Computed values

the gas-phase ion-pair formation e⁻ + GeH3(CF3) → GeH3⁺ + CF3⁻ + e⁻ by B2GP-PLYP-D3(BJ)//ωB97X-D3(BJ) (remark: not checked against measurements) → thermochemical threshold at 0 K 9.48 eV
the gas-phase dissociative electron attachment e⁻ + Zn(allyl)Me → Zn(allyl) + CH3⁻ by ωB97M-V//ωB97X-D3(BJ) (remark: not checked against measurements) → thermochemical threshold at 0 K 3.02 eV
gas-phase dissociative ionization e⁻ + InH(NMe2)2 → In(NMe2)2⁺ + H + 2 e⁻ by r2SCAN-D4//ωB97X-D3(BJ) (remark: not checked against measurements; a ground state's spin is unsure) → thermochemical threshold at 0 K 9.26 eV
the gas-phase ion-pair formation e⁻ + SiF(NH2)2 → Si(NH2)2⁺ + F⁻ + e⁻ by PBE0-D3(BJ)//ωB97X-D3(BJ) (remark: not checked against measurements) → thermochemical threshold at 0 K 9.42 eV
gas-phase dissociative ionization e⁻ + Al(iBu)2 → Al(iBu)⁺ + iBu + 2 e⁻ by ωB97M-V//ωB97X-D3(BJ) (remark: not checked against measurements) → thermochemical threshold at 0 K 8.83 eV
gas-phase electron-impact dissociative ionization MgCl(NH2) + e⁻ → Cl⁺ + Mg(NH2) + 2e⁻ by B2GP-PLYP-D3(BJ)//ωB97X-D3(BJ) (remark: not checked against measurements) → thermochemical threshold at 0 K 17.67 eV
electron-induced heterolytic cleavage Ta(SiH3)F4 → Ta(SiH3)F3⁺ + F⁻ in the gas phase by B2GP-PLYP-D3(BJ)//ωB97X-D3(BJ) (remark: not checked against measurements) → thermochemical threshold at 0 K 9.85 eV
electron ionization of gaseous SnF4(NH3) with neutral loss of SnF4 to leave NH3⁺ and 2 free electrons by r2SCAN-D4//ωB97X-D3(BJ) (remark: not checked against measurements) → thermochemical threshold at 0 K 11.16 eV